Compound	Case	Method	Remark	Result
OH overlayer on the Al-terminated (110) face of γ-TiAl	1.37 nm² cell	rev-vdW-DF2	the surface itself rearranges	Φ at 15.3 adsorbates per nm² 2.65 eV; mean net charge per adsorbate from Bader analysis, coverage 15.3 per nm² -0.89 e; Φ at 17.5 adsorbates per nm² 2.31 eV; mean net charge per adsorbate from Bader analysis, coverage 17.5 per nm² -0.88 e; Φ at 18.3 adsorbates per nm² 2.33 eV; mean net charge per adsorbate from Bader analysis, coverage 18.3 per nm² -0.90 e
the Σ3 (111)[1-10] symmetric tilt grain boundary in fcc Ir	-	DFT-r2SCAN	-	minimum Ir-Ir separation 2.71 Å